First-principles data

| Crystal | Symmetry | Case | Theory | Remark | Maximum zone-center phonon frequency (no LO-TO splitting) [cm⁻¹] |
|---|---|---|---|---|---|
| La4Au3Ge | Pmm2, no. 25 | - | HSE | without LO-TO splitting | 137 |
| Ir5Al | P4/mmm | - | GGA-PBEsol | without LO-TO splitting | 333 |
| RbBrF2 | R-3m, no. 166 | - | GGA-PBEsol | without LO-TO splitting | 457 |
| Mn3Fe7Pt2Pd2 | P4mm, no. 99 | - | SevenNet-l3i5 (machine-learned potential) | not the ground state; without LO-TO splitting | 370 |
| ScNiZnAl | F-43m, no. 216 | - | HSE12 | without LO-TO splitting | 288 |
| W2P3 | C2/m, no. 12 | - | PET-OMat-S (machine-learned potential) | without LO-TO splitting | 467 |
| Ta4Ag | I4/m, no. 87 | - | SevenNet-l3i5 (machine-learned potential) | doubtful: it relaxed to a cell whose proportions differ from the given one's by over 8%; without LO-TO splitting | 145 |
| C5H12N2S | P21/c | at 1 GPa | r2SCAN+D3(BJ) | without LO-TO splitting | 3354 |
| ThCr2Si2-type BaPd2As2 | - | under an applied pressure of 3 GPa | GGA-PBEsol | without LO-TO splitting | 193 |
| C2Cl4N3P | Cmcm, no. 63 | under an applied pressure of 4 GPa | HSE06+D3(BJ) | without LO-TO splitting | 1613 |
| NbNiSi | P4/nmm | - | SevenNet-0 (machine-learned potential) | without LO-TO splitting | 379 |
| TiAgPtAl | I-4m2, no. 119 | - | HSE | without LO-TO splitting | 261 |
| SiGe10C3 | Imm2, no. 44 | - | PET-MAD-S 1.6 (machine-learned potential) | without LO-TO splitting | 652 |
| C6H5N3OS | P21, no. 4 | under an applied pressure of 6 GPa | PET-MAD-S 1.6+D3(BJ) (machine-learned potential) | without LO-TO splitting | 3227 |
| Cd4Sn2STe5 | P3m1 | - | MACE-MPA-0 (machine-learned potential) | without LO-TO splitting | 163 |
| CrFePt6 | P4/mmm, no. 123 | - | PET-OMat-S (machine-learned potential) | without LO-TO splitting | 213 |
| AuPd4Sb | R-3m, no. 166 | - | PET-MAD-S 1.6 (machine-learned potential) | without LO-TO splitting | 219 |
| CsRhS2 | R3m, no. 160 | - | optB88-vdW | without LO-TO splitting | 317 |
| C4H5BrAtN3 | P-1, no. 2 | - | PET-MAD-S 1.6+D3(BJ) (machine-learned potential) | without LO-TO splitting | 3512 |
| BeNi2Si | P4/mmm, no. 123 | - | r²SCAN | without LO-TO splitting | 462 |
| Zr2NbCo2 | Immm | - | GGA-PBEsol | without LO-TO splitting | 254 |
| ZrMn2Pd9 | P4/mmm, no. 123 | - | PET-OMat-S (machine-learned potential) | without LO-TO splitting | 200 |
| LiAgSO4 | I-4, no. 82 | - | vdW-DF | without LO-TO splitting | 969 |
| titanium monosilicide (TiSi) | Cmmm, no. 65 | - | MACE-MPA-0 (machine-learned potential) | without LO-TO splitting | 376 |